Computed values

## a-InGaZnO₄ (cooling rate 3 K/ps), Ga atom (bonded to 4 O; 2.89 Å from the defect) at an O vacancy holding one H (charge -1; as H on metal; the missing O was bonded to 3 In; nearest metals In at 1.6 Å, In at 2.1 Å, In at 2.2 Å, Ga at 2.9 Å and Ga at 3.5 Å)
HSE06 on r2SCAN geometries results
remark: such values missed their lab check; a learned potential made the glass; metals trap two of the electrons, and in HSE06 such forms are almost never as stable as charge +1
C_Q(⁷¹Ga): 10.3 MHz